Computed values

Crystal, Symmetry, System, Functional, Relative volume variation [%]
tetragonal Pb2CsCl5, -, external pressure of 1 GPa, PBEsol, -5.330
tetragonal PbBaO2S, No. 123, external pressure of 3 GPa, PBE, -3.896
GePb2C2, R3m, at 6 GPa, rVV10, -10.16
trigonal Cu2MgSiO4, No. 164, external pressure of 6 GPa, PBE, -4.487
trigonal SrAs2O6, No. 162, external pressure of 4 GPa, LDA, -3.014
hexagonal ZrRuBi intermetallic, No. 189, external pressure of 2 GPa, PBEsol, -1.234
smithsonite (ZnCO3), R-3c, at 20 GPa, PBEsol, -11.31
VWO5, I4mm, at 5 GPa, r2SCAN, -3.404
Zn2SSe, R3m, at 2 GPa, PBEsol, -2.570
NbTaCSi, R3m, at 10 GPa, r2SCAN, -4.406
tetragonal yttrium oxyselenide (Y2O2Se), No. 139, external pressure of 6 GPa, PBEsol, -5.759
tetragonal NbTiCaBaO6, No. 99, external pressure of 10 GPa, PBE, -5.256
trigonal Bi2SbS3, No. 164, external pressure of 0.5 GPa, LDA, -0.771
delta′-NbN, P63/mmc, at 10 GPa, PBE, -2.923
tetragonal Nd2VCrO6 (neodymium vanadium chromium oxide), No. 123, external pressure of 8 GPa, PBE, -3.645
hexagonal CuLi4AsF3, No. 191, external pressure of 3 GPa, PBEsol, -6.401
rhombohedral Ru2IrNiSi8 (ruthenium iridium nickel silicide), No. 160, external pressure of 5 GPa, PBE, -2.983
rhombohedral GeSi3C6, No. 160, external pressure of 2 GPa, rev-vdW-DF2, -1.568
tetragonal HfZr3O8 (hafnium zirconium oxide), No. 121, external pressure of 6 GPa, PBEsol, -2.910
trigonal CdGeNAs, No. 156, external pressure of 1 GPa, PBE, -1.402
rhombohedral Pb3Ge2Se5, No. 166, external pressure of 0.5 GPa, PBEsol, -0.848
hexagonal PbBi5 intermetallic, No. 189, external pressure of 1.5 GPa, PBEsol, -2.397
hexagonal NiCoIn intermetallic, No. 194, external pressure of 16 GPa, PBE, -9.297
hexagonal Ni2SnBi intermetallic, No. 187, external pressure of 8 GPa, r2SCAN, -5.921